Ga3InMg4Ba2 (#115) was studied in r²SCAN, where its L* equals 75, its CIE 1976 a* coordinate equals 0.00, its b* equals -4 and its C*ab equals 4. Fe2VTa3 (#123) was studied in r²SCAN, where its L* equals 81, its CIE 1976 a* coordinate equals 0.00, its b* equals 5 and its C*ab equals 5. MgHf2Ru5B2 (P4/mbm) was studied in r²SCAN, where its L* equals 73, its CIE 1976 a* coordinate equals 0.00, its b* equals -2 and its C*ab equals 2. Within r²SCAN, IrRu3 (#59) is found to have a L* of 87, a CIE 1976 a* coordinate of -2, a b* of -3 and a C*ab of 4. Within r²SCAN, Zn2Sr2GeSi (#187) is found to have a L* of 77, a CIE 1976 a* coordinate of -4, a b* of 12 and a C*ab of 13. Ir4Sr2Ge3Sb (#115) was studied in r²SCAN, where its L* equals 78, its CIE 1976 a* coordinate equals 4, its b* equals 8 and its C*ab equals 9. Ca7In10 (R-3m) was studied in r²SCAN, where its L* equals 82, its CIE 1976 a* coordinate equals 0.00, its b* equals 2 and its C*ab equals 2. Zn2Rh2Sr (#139) was studied in r²SCAN, where its L* equals 79, its CIE 1976 a* coordinate equals 3, its b* equals 9 and its C*ab equals 10. AlGa4Ba2 (#11) was studied in r²SCAN, where its L* equals 82, its CIE 1976 a* coordinate equals -1, its b* equals -1 and its C*ab equals 1. Within r²SCAN, Cu4Zr2ScSi4 (#71) is found to have a L* of 76, a CIE 1976 a* coordinate of 1, a b* of -1 and a C*ab of 1. ZnIr6Ru (#123) was studied in r²SCAN, where its L* equals 90, its CIE 1976 a* coordinate equals 0.00, its b* equals 2 and its C*ab equals 2. FeMnTaTi (#216) was studied in r²SCAN, where its L* equals 81, its CIE 1976 a* coordinate equals -1, its b* equals -3 and its C*ab equals 3. In2Au4Si (#11) was studied in r²SCAN, where its L* equals 88, its CIE 1976 a* coordinate equals 0.00, its b* equals 3 and its C*ab equals 3. Within r²SCAN, Y6P2TeS3 (C2/m) is found to have a L* of 48, a CIE 1976 a* coordinate of 27, a b* of 0.00 and a C*ab of 27. Within r²SCAN, Mg2Eu (#194) is found to have a L* of 83, a CIE 1976 a* coordinate of 5, a b* of 6 and a C*ab of 8. Within r²SCAN, CaMg2Zn10 (Fmmm) is found to have a L* of 90, a CIE 1976 a* coordinate of 0.00, a b* of 1 and a C*ab of 1. Within r²SCAN, SnRh3Sr3 (#63) is found to have a L* of 77, a CIE 1976 a* coordinate of 0.00, a b* of 7 and a C*ab of 7. VTi2Si6 (#21) was studied in r²SCAN, where its L* equals 74, its CIE 1976 a* coordinate equals 0.00, its b* equals 3 and its C*ab equals 3. Within r2SCAN+rVV10, RhSr2Si (#160) is found to have a L* of 76, a CIE 1976 a* coordinate of 15, a b* of 0.00 and a C*ab of 15. PuZrAs2 (R-3m) was studied in r²SCAN, where its L* equals 70, its CIE 1976 a* coordinate equals 2, its b* equals 1 and its C*ab equals 3. Within r²SCAN, Yb2YSbO6 (P21/c) is found to have a L* of 51, a CIE 1976 a* coordinate of -6, a b* of 18 and a C*ab of 19. In3Ti4Zr (#123) was studied in r²SCAN, where its L* equals 77, its CIE 1976 a* coordinate equals 3, its b* equals 2 and its C*ab equals 3. CoScGe3 (#65) was studied in r²SCAN, where its L* equals 76, its CIE 1976 a* coordinate equals -3, its b* equals 2 and its C*ab equals 4. Zr2CuGa2 (P4/mbm) was studied in r²SCAN, where its L* equals 77, its CIE 1976 a* coordinate equals 1, its b* equals 1 and its C*ab equals 1.